First-principles data

amorphous SiO2 with 4.1 OH per nm², reaction O-H* + Ru(EtCp)2 → O-Ru(EtCp)* + EtCpH (Ru(EtCp)2 = bis(ethylcyclopentadienyl)ruthenium) at a full inhibitor layer of bis(dimethylamino)dimethylsilane (bound by SiMe2(NMe2)2 + H* → SiC4H12N* + C2H7N; 2.1 per nm²), 1.45 nm² cell, gas at 10 Pa; transition-state theory on HSE06-D3(BJ)//r2SCAN+rVV10 (remark: not checked against measurements; one patch of a glass that a learned potential made; the slab has a lower form; with estimated vibrations); log10 of the net rate per site in s⁻¹, ignoring competing reactions (150 °C): -35.0; log10 of the net rate per site in s⁻¹, ignoring competing reactions (250 °C): -29.0; log10 of the net rate per site in s⁻¹, ignoring competing reactions (350 °C): -24.8
amorphous HfO2 with a surface F density of 6.7 nm⁻², (dimethylamino)trimethylsilane adsorbed, 1.19 nm² cell; transition-state theory on ωB97M-V//r2SCAN+rVV10 (remark: not checked against measurements; one patch of a glass that a learned potential made; the slab has a lower form); Arrhenius activation energy of molecular desorption (250 °C): 1.53 eV; log10 of the rate constant of molecular desorption in s⁻¹ (150 °C): 1.2; log10 of the rate constant of molecular desorption in s⁻¹ (250 °C): 4.7; log10 of the rate constant of molecular desorption in s⁻¹ (350 °C): 7.0; log10 of the rate constant of molecular desorption in s⁻¹ (450 °C): 8.7